First-principles data

crystal & symmetry & method & remark & result \\
\hline
CsU2Se6 & Immm & r2SCAN+rVV10 & - & density 6.76 g/cm³; energy above competing phases -3 meV/atom; cohesive energy 4.58 eV/atom; states at Fermi level 0.15 per eV per atom \\
monoclinic Ba$_{2}$Cr(BO$_{3}$)$_{2}$ & C2/m & r2SCAN+U+rVV10 & - & magnetic moment 0.0 μB/atom \\
LiPrSn & P63mc & r²SCAN & 4f moments left out & magnetic moment 0.0 μB/atom \\
rhombohedral Na$_{4}$Si$_{2}$As$_{2}$O$_{3}$ & R32 & r²SCAN & - & magnetic moment 0.0 μB/atom \\